Computed values

ZnZrN<sub>2</sub> [Pna2<sub>1</sub>]
functional: DFT-r2SCAN
shear modulus: 44 GPa
Young's modulus: 120 GPa

Sc<sub>2</sub>Mg<sub>2</sub>Ni [I4/mmm]
functional: DFT-r2SCAN
shear modulus: 32 GPa
Young's modulus: 82 GPa

LuNi [Pnma]
functional: r2SCAN+rVV10
shear modulus: 32 GPa
Young's modulus: 86 GPa

KZnAs [P6<sub>3</sub>/mmc]
functional: DFT-r2SCAN
shear modulus: 26 GPa
Young's modulus: 64 GPa

TiV [P21/m]
functional: r2SCAN+rVV10
shear modulus: 40 GPa
Young's modulus: 109 GPa

Fe<sub>5</sub>Zn<sub>3</sub> [Cmmm]
functional: DFT-r2SCAN
shear modulus: 51 GPa
Young's modulus: 137 GPa

V<sub>2</sub>IrC [P6<sub>3</sub>/mmc]
functional: DFT-r2SCAN
shear modulus: 159 GPa
Young's modulus: 404 GPa

KSrNb<sub>2</sub>O<sub>6</sub> [Fm-3m]
functional: DFT-r2SCAN
shear modulus: 111 GPa
Young's modulus: 281 GPa